DFT (PBEsol) gives a (110) surface slab of GaAs (approximately 10 Å thick, with P on the outermost As sites) an electron affinity of 4.41 eV.
DFT (PBE) predicts that a 2D sheet of tetradymite-type Bi$_{2}$Se$_{2}$Te (1 monolayer) has an electron affinity of 4.77 eV.
revPBE gives a (11-20)-oriented ordered Mg$_{0.5}$Cd$_{0.5}$S surface [R-3m] (15.2 Å thick layer) an electron affinity of 4.03 eV.
DFT (PBE) gives a (0001)-oriented SnO$_{2}$ surface [P3$_{1}$21] (10.4 Å thick layer) an electron affinity of 5.47 eV. Experimentally, SnO2 (P42/mnm) has an electron affinity of 4.9 eV.
DFT (PBE) predicts that the (11-20) surface of CdHgZn2S4 [P3m1] (10.0 Å film) has an electron affinity of 4.41 eV.
DFT (PBEsol) predicts that a (001)-oriented perovskite SnCdO$_{3}$ surface (11.0 Å thick layer) has an electron affinity of 5.91 eV.
hybrid DFT (HSE06) gives a 2D sheet of CdCl2-type CoCl$_{2}$ (N = 2 layers) an electron affinity of 4.05 eV.
DFT (PBEsol) predicts that a (11-20)-oriented ordered In$_{0.5}$Ga$_{0.5}$As surface [P3m1] (8.3 Å thick layer) has an electron affinity of 3.91 eV.
DFT (PBEsol) predicts that a (11-20)-oriented Al$_{2}$B$_{3}$As$_{5}$ surface [R3m] (7.2 Å thick layer) has an electron affinity of 4.55 eV.
HSE03 predicts that a (11-20)-oriented ordered In$_{0.5}$Ga$_{0.5}$Sb surface [P3m1] (8.9 Å thick layer) has an electron affinity of 3.70 eV.
rev-vdW-DF2 gives a 2D sheet of SnPbO$_{2}$ [P4mm] (1 monolayer) (remark: doubtful) an electron affinity of 2.12 eV.
DFT (PBE) gives a (11-20)-oriented In$_{5}$NP$_{2}$As$_{2}$ surface [R3m] (6.2 Å thick layer) an electron affinity of 4.39 eV.